bare CoSi2(111), ending in a Si-Co-Si trilayer, surface Si atom (bonded to 3 Co and 3 Si, and to C of the adsorbate; level with the adsorbate-free surface's top heavy atom; one of 2 alike) beside reacted AlMe3 (split into CH3Al (on Co and Si) and 2 × CH3 (on Si)), coverage 0.91 per nm² | r2SCAN+rVV10 (remark: other products may be lower) | minimum bond distance r_min(Si–Co): 2.33 Å | max. Si-Co bond distance: 2.36 Å | d_min(Si–Si): 2.55 Å | longest Si–Si bond length: 2.58 Å | bond length between surface Si and adsorbate C: 1.89 Å